First-principles data

1. Si: silicon with 1 B added and 3 Si removed, structure 7c3955: DFT (r2SCAN) E − E_initial -1.84 eV